Computed values

The reaction O-H* + MoF6 → O-MoF5* + HF on monoclinic HfO2(001) (aminated, bridging NH2: 3.8 nm⁻², bridging OH: 3.8 nm⁻²) (in-plane cell area 1.06 nm², pressure of the gas 10 Pa) was studied in transition-state theory on r²SCAN+rVV10 (remark: this method missed its lab check on sticking probabilities; a lower path may exist; includes a surface proton's move; the slab has a lower form), where its log10 of the net rate per site in s⁻¹ at 150 °C, ignoring competing reactions equals 1.7, its log10 of the net rate per site in s⁻¹ at 250 °C, ignoring competing reactions equals 3.9, its log10 of the net rate per site in s⁻¹ at 350 °C, ignoring competing reactions equals 3.7 and its log10 of the net rate per site in s⁻¹ at 450 °C, ignoring competing reactions equals 3.3.